Crystal & System & Theory & Remark & Binding energy Eb of the carbon 1s level with respect to the vacuum level of the surface without adsorbates (calibrated to one measured line) [eV] \\
\hline
α-cristobalite SiO₂(101) slab with single (Q3) silanols at a coverage of 4.9 nm⁻² & C atom (in C6H17HfN2O; bonded to 2 H, N and C; one of 2 alike) of the adsorbed product of the step O-Hf(NEtMe)3* + H2O → O-Hf(NEtMe)2(OH)* + HNEtMe (earlier: Hf(NEtMe)4 binds at O-H and loses NEtMe as HNEtMe), areal coverage of 0.61 per square nanometer & HSE06 ΔSCF on r²SCAN+rVV10 geometries & its lab check passed, but had no case like this; the product may have lower forms & 290.62 \\